First-principles data

r²SCAN+rVV10 gives a shorted SrRuO3(001)/BaTiO3(001)/SrRuO3(001) MFM stack (tetragonal P4mm ferroelectric, RuO2 electrode termination) (25 cation planes thick, ending in BaO, cubic perovskite SrRuO3 strained to fit the film, abrupt single-domain model, planes counted from the interface that the polarization points away from) (remark: not checked against measurements) a Bader charge averaged over the cations in cation plane 7 of 1.56 e, a Bader charge averaged over the cations in cation plane 8 of 2.30 e, a Bader charge averaged over the cations in cation plane 9 of 1.56 e, a Bader charge averaged over the cations in cation plane 10 of 2.30 e, a Bader charge averaged over the cations in cation plane 11 of 1.56 e and a Bader charge averaged over the cations in cation plane 12 of 2.30 e.
r²SCAN+rVV10 gives a ferroelectric Pca2_1 Hf0.5Zr0.5O2(001) film sandwiched between W(110) electrodes under short-circuit conditions (8 cation planes thick, ordered alloy, bcc W strained to fit the film, abrupt single-domain model, polarization counted from cubic fluorite, planes counted from the interface that the polarization points away from) (remark: not checked against measurements) a Bader charge averaged over the cations in cation plane 7 of 2.66 e and a Bader charge averaged over the cations in cation plane 8 of 2.29 e.
r²SCAN+rVV10 gives a ferroelectric Pca2_1 Hf0.5Zr0.5O2(001) film sandwiched between Mo(110) electrodes under short-circuit conditions (8 cation planes thick, ordered alloy, bcc Mo strained to fit the film, abrupt single-domain model, polarization counted from cubic fluorite, polarized from bottom to top, with one O vacancy between cation planes 2 and 3 from the bottom, on a site that is threefold in the bulk, one per 79 Å², neutral cell, planes counted from the interface that the polarization points away from) (remark: not checked against measurements) a Bader charge averaged over the cations in cation plane 7 of 2.66 e and a Bader charge averaged over the cations in cation plane 8 of 2.25 e.